According to r2SCAN+U, Cu2Mn3O8 in No. 5 has an electrons per atom (filled shells, Cu 3d) of 9.2, a band centre from the valence band top (filled shells, Cu 3d) of -3.23 eV, an electrons per atom (filled shells, Mn 3d) of 4.8, a band centre from the valence band top (filled shells, Mn 3d) of -4.00 eV, an electrons per atom (filled shells, O 2p) of 5.0 and a band centre from the valence band top (filled shells, O 2p) of -3.12 eV.